CaGaI3 in Pnma by r2SCAN => formation energy -1.2 eV per atom
Ti2ThRb2O7 in No. 139 by r2SCAN => bulk modulus 87 GPa